Simulation summary

HSE06@PBE run on SnSiO₄ (F4̄3m) finished: calculated band gap = 4.69 eV
WC run on Ga3Al2Sb3Bi2 (R3m) finished: calculated band gap = 0.00 eV
GW (G0W0@PBE) run on lanthanum copper oxyselenide (P4/nmm), using the LaCuOTe cell parameters finished: calculated band gap = 1.53 eV [experiment: unstrained LaCuOSe (ZrCuSiAs type, P4/nmm): band gap 2.8 eV]
DFT (PBEsol) run on YPaO4 (I41/amd), +3% biaxial strain in the (001) plane finished: calculated band gap = 2.69 eV
DFT (PBEsol) run on CdSn₃S₃Te (Pmm2) finished: calculated band gap = 0.00 eV
GW (G0W0@PBEsol) run on Y2O3 (R-3c), +1.5% biaxial strain in the (0001) plane finished: calculated band gap = 5.71 eV [experiment: unstrained Y2O3 (cubic, Ia-3): band gap 5.6 eV]
DFT (LDA) run on aluminum nitride finished: calculated band gap = 4.00 eV [experiment: band gap 6.2 eV (wurtzite, 298 K)]
DFT (PBEsol) run on Mg₅ZnO₆ (P2/m) finished: calculated band gap = 3.35 eV